Calculated properties

amorphous HfO₂ film between (111)-oriented platinum electrodes, model's only Hf atom bonded to six O and two Pt in the amorphous HfO2 in a stack
functional: PBEsol on r²SCAN geometries
remark: atoms' shifts narrowly missed their lab check; one small model of the interface; the stack has a lower, rebuilt form; the shift's zero is unsure by a few tenths of an eV; the frozen core made Hf's shifts 21% too large in test molecules
initial-state Hf 4f binding-energy shift (relative to the mean line 3 to 5.5 Å from the metal in the amorphous HfO2): 0.27 eV

a-HfO₂ on monolayer WS₂, model's only Hf atom bonded to eight O in the amorphous HfO2 in a stack
functional: PBEsol on HSE06+D3(BJ) geometries
remark: atoms' shifts narrowly missed their lab check; one small model of the interface; the frozen core made Hf's shifts 21% too large in test molecules
hafnium 4f core-level binding-energy shift (initial state) from the average over the amorphous HfO₂ interior: 0.07 eV